| Crystal | Case | Method | Remark | Initial-state Bader charge of Ta (no core hole) [e] | Q_Bader of Ta (final state, incl. core-hole charge) [e] |
|---|---|---|---|---|---|
| pristine Ta(110) | surface Ta atom (bonded to H and 10 Ta, and to 2 Si of the adsorbate; 0.1 Å above the adsorbate-free surface's top heavy atom) beside reacted trisilylamine (split into H3NSi3 (on Ta) and 6 × H (on Ta)), surface coverage 0.81 nm⁻² | r²SCAN on r²SCAN+rVV10 geometries | other products may be lower | 0.32 | -0.43 |